Computed values

MgNiCr4O8 (F-43m), +1.2% biaxial strain in the (111) plane
functional: DFT (PBEsol)
remark: doubtful
density of states within about 0.4 eV of the Fermi energy: 0.606 states/eV per atom
spin polarisation of the electronic states near the Fermi level: 21.13 %
E(ε) − E(0): 7.098 meV atom⁻¹